{"compound": "α-AlF3", "system": "point defect Nb_Al, in the growth that favours it most, with chemical potentials relative to the elements of -1.12 eV for Nb and -4.14 eV for Al", "method": "r2SCAN with HSE06 band edges", "remark": "not checked against measurements", "formation energy at the VBM for charge state +1 [eV]": -4.63, "formation energy at the VBM for charge state 0 [eV]": 1.41, "formation energy at the VBM for charge state -1 [eV]": 10.13, "formation energy at the VBM for charge state -2 [eV]": 21.00, "defect formation enthalpy with the Fermi energy at midgap [eV]": 0.63}